| Compound | System | Method | Remark | Core-level Cu 2p3/2 binding energy (from the Fermi level, calibrated to one measured line) [eV] | Core-level Cu 2p3/2 binding-energy shift (relative to the substrate's own line) [eV] | Initial-state part of the Cu 2p3/2 shift (relative to the substrate's own line) [eV] | Final-state (screening) part of the Cu 2p3/2 shift (relative to the substrate's own line) [eV] |
|---|---|---|---|---|---|---|---|
| bare Cu(111) | surface Cu atom (bonded to 9 Cu, and to I of the adsorbate; level with the adsorbate-free surface's top heavy atom; one of 2 alike) beside intact adsorbed CH3I, coverage 1.14 per nm² | r2SCAN ΔSCF on r2SCAN+rVV10 geometries | its lab check passed, but had no case like this | 932.69 | -0.11 | -0.21 | 0.10 |